compound & symmetry & case & functional & remark & result \\
\hline
Mg₅Y₃ & Cmmm & - & PBEsol & - & near-Fermi-level density of states (DOS, window half-width ≈ 0.4 eV) 0.845 states/eV per atom \\
Ba₂CuO₃ & Immm & copper-site hafnium (HfCu), 1 out of 5 & HSE12s & doubtful: the cell isn't fully relaxed & near-Fermi-level density of states (DOS, window half-width ≈ 0.4 eV) 0.000 states/eV per atom \\
La3Ir7Cu2 & C2/m & neutral Cu-on-La antisite (20-fold site), 36-atom cell & r²SCAN & - & near-Fermi-level density of states (DOS, window half-width ≈ 0.4 eV) 0.731 states/eV per atom \\
copper (Cu) & Fm3̄m & manganese at a substitutional site (MnCu), Mn doping level: 12.5% & r²SCAN & - & near-Fermi-level density of states (DOS, window half-width ≈ 0.4 eV) 0.330 states/eV per atom; spin polarization P close to the Fermi level -12.24 %; net spin magnetisation per cell 4.186 μB; highest spin moment of any atom 3.972 μB \\
CaMg₆Zn₆ & P6/mmm & magnesium-site cadmium (CdMg) (15-fold site), 1 out of 18 & PBEsol & - & near-Fermi-level density of states (DOS, window half-width ≈ 0.4 eV) 0.309 states/eV per atom \\
MnCo4Ge6 & I-42m & Ga substituting for Ge (4-fold site), 1 in 18 & PBEsol & - & near-Fermi-level density of states (DOS, window half-width ≈ 0.4 eV) 0.406 states/eV per atom; spin polarization P close to the Fermi level -15.40 %; net spin magnetisation per cell 14.11 μB; highest spin moment of any atom 4.037 μB \\
ordered Mg₀.₂Zn₀.₈ & C2/m & neutral zinc-on-magnesium antisite (ZnMg), supercell size: 30 atoms & PBEsol & - & near-Fermi-level density of states (DOS, window half-width ≈ 0.4 eV) 0.306 states/eV per atom \\
cubic Pt₃Al & - & platinum-site silicon (SiPt), Si doping level: 16.7% & OFR2 & - & near-Fermi-level density of states (DOS, window half-width ≈ 0.4 eV) 0.407 states/eV per atom \\
La₂Ni₃IrGe₄ & Cmm2 & germanium-site arsenic (AsGe) (next to 2 Ir and 2 Ni), 1 out of 12 & r2SCAN+SOC & - & near-Fermi-level density of states (DOS, window half-width ≈ 0.4 eV) 0.626 states/eV per atom \\
Y₈C₃NS₄ & R3̄m & neutral sulfur vacancy defect (VS) (site 1 of 2), supercell size: 32 atoms & AM05 & - & near-Fermi-level density of states (DOS, window half-width ≈ 0.4 eV) 0.239 states/eV per atom \\
ordered Ta₀.₅Nb₀.₅W & F4̄3m & niobium-site zirconium (ZrNb), 1 out of 8 & MS0 & - & near-Fermi-level density of states (DOS, window half-width ≈ 0.4 eV) 0.732 states/eV per atom \\
Mg7Zn & P3m1 & neutral Mg vacancy (site 3 of 3), 72-atom cell & r²SCAN & - & near-Fermi-level density of states (DOS, window half-width ≈ 0.4 eV) 0.333 states/eV per atom \\